Relaxed structures from a DFT study of Co on Al's site at the threading mixed (a+c) dislocation in AlN (P63mc)

They can include metastable forms and reference structures, such as a clean host or a free molecule. Learned potentials proposed many of the starting structures, and made any amorphous part.

The defect in the dipole's cell (Al335CoN336, charge +1, net moment 1 μB), relaxed in r2SCAN:
672
Lattice="18.421 -18.8895 1.8583 18.7425 18.8895 -2.6399 0 0 9.9566" pbc="T T T"
N 22.89 11.657 -1.548
N 16.701 11.752 -1.486
Al 27.491 7.249 -1.363
N 19.825 11.703 -1.436
N 15.275 14.525 -1.396
Al 25.941 9.857 -1.254
N 18.449 14.428 -1.268
N 21.544 14.379 -1.293
Al 13.502 9.942 -1.153
Al 24.439 7.21 -1.062
Al 26.078 4.582 -1.015
Al 15.114 7.204 -1.002
Al 16.654 9.925 -0.95
Al 22.876 9.874 -0.997
Al 24.459 12.521 -1.019
Al 15.133 12.664 -0.955
N 20.369 17.101 -0.995
N 17.28 17.165 -0.998
Al 18.262 7.217 -0.886
Al 21.37 7.204 -0.906
Al 19.786 9.899 -0.897
Al 27.886 2.039 -0.781
Al 16.838 4.516 -0.797
Al 19.962 4.521 -0.765
Al 23.043 4.522 -0.831
Al 18.295 12.606 -0.81
Al 21.401 12.572 -0.831
Al 34.466 0.987 -0.689
Al 31.374 1.269 -0.722
Al 24.84 1.853 -0.662
Al 18.681 1.82 -0.574
Al 21.766 1.821 -0.594
Al 16.94 15.343 -0.628
Al 20.056 15.286 -0.594
Al 29.558 -0.486 -0.541
Al 23.587 -0.879 -0.374
Al 26.652 -0.8 -0.385
Al 18.888 18.013 -0.298
Al 33.41 3.708 -0.153
N 31.846 4.683 -0.224
Al 25.46 -3.566 -0.102
Al 9.433 0.453 -0.079
N 30.4 -4.275 -0.019
Al 6.54 0.775 0.045
Al 3.479 0.865 0.047
N 7.092 4.415 -0.021
Al 28.653 -3.471 0.12
Al 27.195 -6.248 0.191
Al 13.18 -3.681 0.241
N 8.84 7.103 0.302
Al 5.427 3.535 0.379
N 29.008 4.63 0.441
Al 30.362 -6.13 0.549
N 10.374 4.271 0.478
N 27.463 7.238 0.52
N 10.413 9.922 0.461
N 8.716 -4.669 0.638
Al 8.617 3.433 0.596
N 25.907 9.874 0.632
Al 11.771 -6.371 0.722
Al 7.199 6.207 0.697
N 11.969 7.118 0.653
N 7.173 -7.279 0.8
Al 30.561 3.782 0.823
N 24.425 7.208 0.824
N 13.524 9.949 0.764
N 32.615 -1.566 0.891
N 26.068 4.554 0.868
N 15.13 7.194 0.911
N 22.855 9.887 0.895
N 24.412 12.556 0.869
Al 10.261 -9.015 1.001
Al 10.271 -3.877 1.007
N 13.681 4.411 0.964
Al 10.366 6.123 1.042
Al 29.038 6.398 0.975
N 18.273 7.211 1.018
N 21.371 7.201 0.99
N 16.664 9.93 0.957
N 19.78 9.907 1.003
N 15.153 12.682 0.955
Al 32.203 -3.406 1.079
N 27.92 1.96 1.105
N 16.859 4.495 1.111
N 19.98 4.507 1.135
N 23.052 4.508 1.062
Al 27.48 9.006 1.071
N 18.282 12.626 1.093
N 21.37 12.597 1.066
Al 8.744 -6.415 1.212
N 5.813 -4.578 1.163
N 34.46 1.048 1.221
N 31.358 1.453 1.168
N 24.866 1.825 1.235
Al 11.942 8.972 1.196
N 29.553 -0.549 1.321
N 12.5 1.608 1.328
N 15.607 1.761 1.316
N 18.705 1.801 1.328
N 21.792 1.803 1.306
Al 25.989 6.346 1.34
N 20.007 15.321 1.307
N 16.9 15.366 1.276
Al 13.56 6.257 1.418
Al 24.412 8.985 1.385
Al 13.523 11.782 1.355
N 7.784 -1.971 1.494
N 20.531 -0.907 1.539
N 23.613 -0.9 1.525
N 26.673 -0.839 1.509
Al 12.164 3.437 1.541
Al 27.631 3.751 1.453
Al 15.08 9.022 1.456
Al 22.908 11.653 1.54
N 4.71 -1.838 1.593
N 11.312 -1.337 1.631
N 14.351 -0.998 1.637
N 17.443 -0.919 1.573
Al 34.255 -0.785 1.58
Al 16.718 6.315 1.597
Al 19.842 6.313 1.638
Al 22.932 6.308 1.556
Al 18.223 9.015 1.579
Al 21.333 8.992 1.556
Al 16.692 11.729 1.582
Al 19.825 11.69 1.642
N 18.839 18.051 1.6
N 22.318 -14.388 1.702
N 19.201 -14.337 1.712
Al 7.377 -3.752 1.727
N 22.355 -3.618 1.741
Al 31.313 -0.482 1.722
Al 15.325 3.582 1.719
Al 24.617 3.635 1.658
N 33.379 3.81 1.734
Al 15.263 14.46 1.666
N 19.252 -3.613 1.76
N 25.489 -3.593 1.806
N 9.408 0.485 1.785
Al 18.454 3.614 1.779
Al 21.551 3.613 1.76
Al 18.433 14.396 1.805
Al 21.533 14.356 1.79
Al 18.818 -17.978 1.919
N 16.153 -14.259 1.867
N 20.936 -11.683 1.868
N 24.083 -11.734 1.928
N 22.557 -9.017 1.936
N 20.949 -6.314 1.881
N 24.075 -6.32 1.921
N 16.179 -3.634 1.87
N 6.548 0.815 1.935
N 3.495 0.895 1.946
Al 23.367 0.917 1.946
Al 26.453 0.992 1.881
Al 29.501 1.32 1.885
N 17.841 -11.638 1.969
N 19.439 -8.987 1.961
N 17.851 -6.305 1.967
Al 4.383 -3.647 1.971
N 28.672 -3.479 2.014
Al 14.127 0.832 2.011
Al 17.198 0.898 1.994
Al 20.282 0.907 1.98
Al 33.019 2.032 1.992
N 16.35 -8.975 2.138
N 25.701 -9.025 2.059
N 27.224 -6.261 2.101
N 13.154 -3.76 2.108
Al 17.27 17.124 2.08
Al 20.348 17.072 2.081
Al 20.728 -15.298 2.199
N 14.784 -6.34 2.195
Al 19.022 -1.801 2.214
Al 22.106 -1.801 2.19
Al 25.195 -1.767 2.202
Al 28.282 -1.644 2.193
Al 11.168 0.521 2.173
Al 17.662 -15.257 2.275
N 14.774 -11.603 2.263
Al 15.948 -1.823 2.287
Al 9.475 -1.479 2.328
Al 6.331 -1.02 2.271
Al 3.228 -0.927 2.319
N 5.448 3.571 2.286
Al 19.38 -12.578 2.444
Al 22.478 -12.617 2.418
Al 20.822 -4.505 2.383
Al 23.942 -4.498 2.406
Al 12.896 -1.969 2.397
Al 20.991 -9.899 2.511
N 13.274 -8.973 2.47
Al 19.414 -7.194 2.529
Al 22.514 -7.21 2.498
N 30.411 -6.128 2.472
Al 17.747 -4.502 2.459
N 8.63 3.435 2.486
Al 16.331 -12.527 2.644
Al 17.911 -9.871 2.622
Al 24.111 -9.93 2.556
Al 25.653 -7.197 2.604
N 11.72 -6.346 2.601
Al 27.118 -4.419 2.554
Al 8.183 1.592 2.642
Al 5.099 1.741 2.645
Al 2.013 1.801 2.642
N 30.461 3.668 2.603
N 7.227 6.226 2.607
N 11.729 -11.596 2.714
Al 16.352 -7.196 2.701
Al 14.722 -4.548 2.661
Al 27.251 -9.947 2.751
N 10.145 -3.667 2.778
Al 31.978 4.632 2.84
Al 14.851 -9.844 2.897
N 10.212 -8.998 2.882
Al 28.803 -7.121 2.864
N 28.99 6.332 2.856
Al 13.302 -7.204 3.025
N 32.161 -3.411 2.961
Al 7.098 4.375 3.042
N 10.422 6.126 2.964
N 27.436 8.968 2.955
Al 13.303 -12.458 3.081
N 8.69 -6.367 3.092
Al 11.705 -4.555 3.112
Al 30.432 -4.301 3.067
N 11.977 8.962 3.113
N 25.943 6.311 3.226
Al 11.795 -9.846 3.299
N 27.557 3.683 3.321
N 13.588 6.243 3.328
N 24.377 8.966 3.274
N 13.547 11.791 3.272
N 12.144 3.449 3.433
Al 8.811 7.088 3.363
N 15.097 9.021 3.367
N 22.891 11.657 3.43
Al 10.265 -7.246 3.466
N 34.215 -0.756 3.467
N 16.715 6.302 3.503
N 19.821 6.296 3.538
N 22.897 6.283 3.451
N 18.222 9.014 3.482
N 21.315 8.985 3.452
Al 10.385 9.91 3.522
N 16.706 11.744 3.492
N 19.826 11.702 3.542
N 7.278 -3.669 3.593
N 31.312 -0.457 3.588
N 15.304 3.562 3.625
N 24.564 3.594 3.551
Al 10.423 4.297 3.565
Al 29.155 4.58 3.562
Al 27.506 7.224 3.611
N 15.295 14.496 3.58
N 29.444 1.264 3.746
N 18.423 3.589 3.683
N 21.51 3.582 3.66
Al 11.952 7.124 3.714
Al 25.944 9.85 3.725
N 18.451 14.428 3.71
N 21.544 14.379 3.686
N 18.828 -17.944 3.823
Al 8.833 -4.627 3.755
N 23.319 0.878 3.847
N 26.403 0.945 3.781
Al 13.502 9.939 3.825
Al 7.22 -7.26 3.898
N 4.316 -3.603 3.863
Al 32.62 -1.632 3.923
N 14.101 0.798 3.907
N 17.163 0.864 3.893
N 20.24 0.873 3.881
N 33.011 2.071 3.865
Al 24.442 7.209 3.916
N 11.15 0.552 4.049
Al 13.658 4.452 4.025
Al 26.076 4.582 3.966
Al 15.115 7.203 3.977
Al 16.657 9.921 4.029
Al 22.877 9.873 3.982
Al 24.46 12.519 3.959
Al 15.141 12.649 4.026
N 20.365 17.102 3.984
N 17.27 17.166 3.985
N 20.742 -15.271 4.102
N 18.982 -1.835 4.113
N 22.071 -1.834 4.092
N 25.169 -1.805 4.104
N 28.261 -1.7 4.091
Al 23.04 4.522 4.148
Al 18.262 7.216 4.092
Al 21.371 7.204 4.072
Al 19.787 9.898 4.081
Al 21.402 12.572 4.147
N 17.663 -15.224 4.169
N 15.908 -1.863 4.183
N 9.418 -1.378 4.23
N 6.272 -0.968 4.173
N 3.171 -0.882 4.22
Al 31.308 1.384 4.204
Al 27.854 2.019 4.218
Al 16.837 4.515 4.181
Al 19.961 4.52 4.213
Al 18.296 12.605 4.168
N 19.378 -12.558 4.339
N 22.49 -12.594 4.321
Al 5.827 -4.6 4.26
N 20.794 -4.527 4.283
N 23.929 -4.52 4.314
N 12.877 -2.024 4.277
Al 34.452 0.991 4.296
Al 24.83 1.851 4.315
Al 16.939 15.338 4.35
N 20.985 -9.891 4.411
N 19.388 -7.203 4.425
N 22.506 -7.216 4.402
N 17.705 -4.531 4.353
Al 29.591 -0.504 4.393
Al 12.501 1.673 4.398
Al 15.59 1.792 4.39
Al 18.68 1.82 4.404
Al 21.763 1.821 4.384
Al 20.056 15.286 4.385
Al 17.35 -17.033 4.549
N 16.312 -12.499 4.523
N 17.888 -9.864 4.513
N 24.122 -9.923 4.463
N 25.665 -7.207 4.517
N 14.66 -4.586 4.545
N 27.124 -4.449 4.47
N 8.13 1.655 4.534
N 1.964 1.842 4.543
N 5.055 1.787 4.545
N 16.309 -7.21 4.589
Al 7.732 -2.044 4.592
Al 20.507 -0.889 4.615
Al 23.588 -0.88 4.603
Al 26.659 -0.806 4.586
N 27.28 -9.954 4.668
Al 4.682 -1.87 4.671
Al 11.283 -1.215 4.725
Al 14.337 -0.954 4.713
Al 17.425 -0.894 4.65
N 31.91 4.697 4.694
Al 18.882 18.012 4.681
Al 19.246 -14.369 4.795
Al 22.344 -14.417 4.775
N 14.811 -9.853 4.78
N 28.839 -7.133 4.783
Al 19.238 -3.594 4.839
Al 22.332 -3.6 4.815
Al 33.448 3.725 4.841
Al 16.217 -14.297 4.948
N 13.266 -12.485 4.947
Al 20.955 -11.696 4.946
N 13.244 -7.236 4.909
Al 25.46 -3.569 4.876
Al 9.433 0.453 4.9
Al 24.08 -11.748 4.997
Al 19.452 -8.983 5.043
Al 22.552 -9.015 5.01
Al 20.94 -6.301 4.959
Al 24.055 -6.307 4.994
N 11.62 -4.637 4.981
N 30.408 -4.28 4.967
Al 16.177 -3.606 4.955
Al 6.54 0.775 5.023
Al 3.479 0.864 5.025
N 7.093 4.415 4.958
Al 17.884 -11.65 5.056
Al 25.681 -9.028 5.126
Al 17.857 -6.29 5.051
Al 28.648 -3.471 5.089
N 11.749 -9.882 5.18
Al 16.382 -8.968 5.229
Al 27.194 -6.251 5.169
Al 13.179 -3.682 5.219
N 10.208 -7.284 5.347
Al 14.805 -6.317 5.289
N 8.84 7.102 5.281
Al 14.844 -11.615 5.356
Al 5.428 3.535 5.358
N 29.116 4.549 5.45
N 10.413 9.921 5.439
Al 30.361 -6.14 5.527
N 10.374 4.271 5.457
N 27.479 7.216 5.489
Al 13.32 -8.98 5.564
N 8.715 -4.67 5.616
Al 8.618 3.432 5.575
N 11.969 7.118 5.632
N 25.913 9.866 5.609
Al 11.77 -6.373 5.701
Al 7.199 6.207 5.676
N 13.524 9.949 5.742
Al 11.806 -11.62 5.821
N 7.174 -7.283 5.779
N 32.611 -1.614 5.826
Al 30.738 3.742 5.833
N 26.085 4.551 5.847
N 24.433 7.203 5.804
N 24.414 12.553 5.847
N 13.681 4.411 5.943
Al 29.061 6.357 5.917
N 15.13 7.194 5.89
N 16.664 9.93 5.937
N 22.858 9.885 5.874
N 15.149 12.682 5.937
Al 10.263 -9.021 5.982
Al 10.271 -3.879 5.986
Al 32.199 -3.469 6.001
N 23.057 4.507 6.041
Al 10.366 6.123 6.02
N 18.273 7.211 5.996
N 21.374 7.201 5.968
Al 27.488 8.989 6.042
N 19.781 9.907 5.981
N 21.371 12.596 6.044
N 5.813 -4.579 6.142
N 31.21 1.83 6.062
N 27.908 1.93 6.105
N 16.859 4.496 6.09
N 19.981 4.507 6.114
N 18.282 12.625 6.071
Al 8.745 -6.417 6.191
N 34.411 1.047 6.208
N 24.861 1.824 6.214
Al 11.942 8.971 6.175
N 29.58 -0.57 6.28
N 12.499 1.608 6.306
N 15.607 1.761 6.295
N 18.704 1.801 6.306
N 21.79 1.803 6.284
Al 26.002 6.342 6.318
Al 13.52 11.781 6.335
N 20.005 15.32 6.286
N 16.895 15.363 6.255
N 17.301 -16.995 6.45
Al 27.654 3.733 6.401
Al 13.56 6.257 6.396
Al 15.08 9.022 6.435
Al 24.415 8.982 6.362
N 7.783 -1.971 6.472
N 20.531 -0.907 6.517
N 23.613 -0.899 6.503
N 26.672 -0.84 6.484
Al 12.164 3.437 6.52
Al 22.936 6.307 6.534
Al 21.335 8.991 6.534
Al 22.909 11.651 6.518
N 4.709 -1.838 6.572
N 11.311 -1.337 6.609
N 14.351 -0.998 6.616
N 17.443 -0.919 6.551
Al 34.232 -0.793 6.551
Al 24.624 3.635 6.634
Al 16.718 6.315 6.576
Al 19.843 6.313 6.616
Al 18.223 9.015 6.557
Al 16.69 11.731 6.562
Al 19.825 11.69 6.621
Al 15.249 14.467 6.641
N 18.839 18.052 6.578
N 22.321 -14.388 6.68
N 19.21 -14.336 6.69
Al 7.377 -3.753 6.705
N 19.253 -3.612 6.739
N 22.356 -3.617 6.719
Al 15.325 3.582 6.697
Al 21.554 3.613 6.738
N 33.422 3.814 6.71
N 16.174 -14.253 6.829
N 20.94 -11.683 6.845
N 16.179 -3.633 6.848
N 25.489 -3.593 6.785
Al 31.259 -0.83 6.785
N 9.407 0.485 6.763
Al 29.512 1.257 6.8
Al 18.455 3.615 6.757
Al 18.431 14.394 6.783
Al 21.532 14.356 6.768
Al 18.817 -17.98 6.901
N 24.085 -11.734 6.906
N 17.85 -11.635 6.947
N 19.441 -8.985 6.939
N 22.558 -9.016 6.914
N 17.852 -6.304 6.946
N 20.949 -6.313 6.859
N 24.075 -6.319 6.899
Al 4.383 -3.648 6.95
N 6.547 0.815 6.913
N 3.491 0.895 6.924
Al 23.364 0.918 6.925
Al 26.442 0.988 6.863
N 25.702 -9.025 7.037
N 28.671 -3.473 6.987
Al 14.127 0.832 6.989
Al 17.198 0.898 6.972
Al 20.281 0.907 6.959
Al 32.965 2.062 6.958
N 16.354 -8.972 7.118
N 27.225 -6.26 7.079
N 13.154 -3.76 7.086
Al 17.275 17.12 7.055
Al 20.349 17.072 7.059
Al 17.67 -15.255 7.248
Al 20.732 -15.298 7.178
N 14.79 -11.596 7.238
N 14.784 -6.34 7.173
Al 19.022 -1.8 7.192
Al 22.105 -1.8 7.168
Al 25.192 -1.768 7.178
Al 28.261 -1.649 7.169
Al 6.33 -1.021 7.249
Al 11.168 0.521 7.152
Al 15.948 -1.823 7.265
Al 9.474 -1.479 7.306
Al 3.226 -0.927 7.298
N 5.448 3.57 7.265
Al 19.385 -12.577 7.421
Al 22.48 -12.617 7.397
N 13.277 -8.973 7.447
N 30.409 -6.131 7.448
Al 17.747 -4.501 7.437
Al 20.822 -4.504 7.361
Al 23.942 -4.499 7.385
Al 12.895 -1.97 7.375
Al 20.992 -9.899 7.489
Al 24.112 -9.929 7.534
Al 19.414 -7.193 7.507
Al 22.514 -7.21 7.476
Al 27.118 -4.419 7.531
N 8.63 3.435 7.464
Al 16.34 -12.525 7.613
Al 17.914 -9.87 7.599
Al 25.653 -7.197 7.583
N 11.72 -6.347 7.58
Al 14.722 -4.548 7.639
Al 8.182 1.593 7.621
Al 5.098 1.741 7.623
Al 2.007 1.801 7.619
N 7.228 6.226 7.585
N 11.756 -11.606 7.701
Al 27.251 -9.947 7.73
Al 16.354 -7.194 7.678
N 30.551 3.937 7.694
Al 28.802 -7.122 7.844
N 10.145 -3.669 7.757
N 28.966 6.378 7.8
Al 14.855 -9.844 7.869
N 10.218 -9.005 7.862
N 32.144 -3.406 7.901
Co 32.057 4.701 7.884
N 10.422 6.126 7.943
N 27.432 8.981 7.928
Al 13.332 -12.493 8.025
Al 13.303 -7.205 8.003
Al 30.429 -4.305 8.044
Al 7.098 4.375 8.02
N 8.692 -6.37 8.07
Al 11.705 -4.556 8.09
N 11.977 8.963 8.092
N 25.945 6.313 8.207
Al 11.802 -9.854 8.274
N 27.569 3.689 8.267
N 13.588 6.244 8.307
Al 8.812 7.088 8.341
N 15.096 9.022 8.346
N 24.377 8.966 8.252
N 13.545 11.795 8.251
Al 10.267 -7.251 8.444
N 34.212 -0.764 8.443
N 12.145 3.449 8.411
N 22.897 6.282 8.429
N 21.315 8.985 8.43
N 24.57 3.594 8.527
Al 10.424 4.297 8.543
N 16.715 6.302 8.481
N 19.821 6.297 8.516
N 18.22 9.016 8.461
Al 10.385 9.911 8.501
N 7.278 -3.67 8.571
N 31.297 -0.529 8.577
N 15.304 3.562 8.604
N 21.512 3.582 8.638
Al 29.068 4.694 8.561
Al 8.833 -4.629 8.733
N 29.526 1.328 8.7
N 18.424 3.59 8.661
Al 11.952 7.125 8.692
N 18.814 -17.944 8.803
N 4.317 -3.604 8.842
N 23.327 0.88 8.826
N 26.426 0.955 8.763
N 32.994 2.046 8.838
Al 7.223 -7.266 8.874
N 14.101 0.799 8.885
N 17.164 0.865 8.872
N 20.242 0.874 8.859
Al 32.654 -1.647 8.965
N 11.15 0.552 9.027
Al 13.658 4.452 9.003
N 20.743 -15.271 9.08
N 17.664 -15.222 9.145
N 18.982 -1.834 9.091
N 22.07 -1.833 9.07
N 25.167 -1.801 9.08
N 28.25 -1.68 9.056
Al 5.828 -4.602 9.238
N 15.908 -1.862 9.161
N 9.418 -1.379 9.208
N 6.272 -0.968 9.152
N 3.171 -0.882 9.198
N 19.381 -12.558 9.318
N 22.491 -12.594 9.299
N 17.705 -4.53 9.331
N 20.794 -4.526 9.261
N 23.93 -4.518 9.292
N 12.877 -2.023 9.255
N 20.986 -9.891 9.389
N 24.123 -9.922 9.442
N 19.389 -7.202 9.403
N 22.507 -7.215 9.38
N 27.126 -4.443 9.448
Al 12.501 1.673 9.377
Al 15.59 1.792 9.369
Al 17.33 -17.028 9.522
N 16.321 -12.496 9.502
N 17.889 -9.863 9.492
N 25.666 -7.205 9.496
N 14.661 -4.585 9.523
N 8.13 1.655 9.512
N 1.964 1.842 9.519
N 5.055 1.787 9.523
N 27.281 -9.953 9.647
N 16.309 -7.209 9.568
Al 7.732 -2.045 9.57
Al 4.683 -1.871 9.649
Al 17.425 -0.894 9.628
Al 20.507 -0.889 9.594
Al 11.283 -1.215 9.703
Al 14.338 -0.954 9.691
Al 19.247 -14.369 9.773
Al 22.344 -14.417 9.754
N 14.811 -9.852 9.757
N 28.839 -7.131 9.763
Al 19.238 -3.594 9.817
Al 22.332 -3.599 9.793
Al 16.231 -14.288 9.942
N 13.275 -12.465 9.927
Al 20.957 -11.696 9.924
N 13.245 -7.234 9.887
Al 20.941 -6.301 9.937
Al 16.178 -3.605 9.933
Al 24.08 -11.747 9.975
Al 17.892 -11.647 10.034
Al 19.453 -8.982 10.021
Al 22.552 -9.014 9.989
Al 17.857 -6.289 10.03
Al 24.055 -6.306 9.972
N 11.621 -4.635 9.959
Al 25.681 -9.027 10.105
N 11.753 -9.876 10.156
Al 16.385 -8.965 10.206
Al 14.875 -11.603 10.342
N 10.209 -7.28 10.324
Al 14.806 -6.315 10.268
Al 13.321 -8.976 10.544
Al 11.784 -11.607 10.8
N 17.301 -16.993 11.419
